First-principles data

r²SCAN+rVV10 predicts that the (20-3) surface of Po5Te4I in C2/m, monoclinic has a surface energy of 0.3 J/m2. r²SCAN predicts that the (101) surface of V2CaO6 in Pmn21, orthorhombic has a surface energy of 0.4 J/m2. r²SCAN predicts that the (010) surface of Be5CO5 in Cm, monoclinic has a surface energy of 1.7 J/m2. r²SCAN gives the (211) surface of Ta2Zr3Hf2ZnO16 in P1, triclinic a surface energy of 1.3 J/m2.